Sn5Pb3O12 [P1]
functional: r²SCAN+rVV10
remark: doubtful
hole mass (harmonic mean over directions): 1.418 m_e

MgCdO2 [R3m]
functional: r²SCAN
remark: doubtful
hole mass (harmonic mean over directions): 0.803 m_e